Simulation summary

formula; symmetry; method; remark; highest-frequency Γ mode without LO–TO splitting [cm^-1]
BaMg2Au3; P4/mmm; PET-OMat-S (machine-learned potential); without LO-TO splitting; 222
ZnFeNb2; P4/mmm; GGA-PBEsol; without LO-TO splitting; 219
Zr2CrMnFe2; Cmcm; PET-OMat-S (machine-learned potential); without LO-TO splitting; 295
PtFeSc4; P4/mmm; PET-OMat-S (machine-learned potential); without LO-TO splitting; 272
Y3MnAl3Pb2; P-62m; MACE-MPA-0 (machine-learned potential); without LO-TO splitting; 285
Mo2W6Cr3; C2/m; PET-OMat-S (machine-learned potential); without LO-TO splitting; 253
MnLuOTe2; C2/m; PET-OMat-S (machine-learned potential); without LO-TO splitting; 457
CdMgZn2Ca2Ba; R3m; HSE06; without LO-TO splitting; 221